| crystal | case | functional | remark | stable charge across the gap of Si0.75Ge0.25 [e] |
|---|---|---|---|---|
| Si dangling bond (backed by three O) with added Br near the interface of SiO2 on Si0.75Ge0.25(110) strained to Si | in the amorphous SiO2, 4.3 Å away from interface 2 | HISS | one site in one model; shallow levels aren't counted; a lower structure may be missing | 0.00 |